First-principles data

transition-state theory on optB88-vdW//r2SCAN+rVV10 gives the reaction MoF6 → MoF5* + F* at a full inhibitor layer of (dimethylamino)trimethylsilane (bound by SiMe3(NMe2) + H* → SiC3H9* + C2H7N; 2.8 per nm²), less one molecule per cell, on amorphous SiO2 with 4.1×10¹⁴ OH/cm² (1.45 nm² cell, gas at 10 Pa) (remark: not checked against measurements; an unconfirmed saddle; one patch of a glass that a learned potential made; the slab has a lower form; with estimated vibrations) a log10 of the first-order rate constant for reaction of the adsorbed species, in s⁻¹, at 400 °C of 6.3. r2SCAN on HSE06 geometries gives a lanthanum substitutional on hafnium in m-hafnia (charge +1, spin 1, about C1 symmetry, nucleus: Hf with 7 O at 2.04 to 2.18 Å, 2.04 Å from the atom with the most spin) (remark: a lower, rearranged state exists; the isotropic part lacks core polarization) a ¹⁷⁷Hf isotropic hyperfine parameter a_iso of -12.0 MHz and a ¹⁷⁷Hf dipolar HFC A_dip (A∥ = A_iso + 2A_dip) of 0.30 MHz.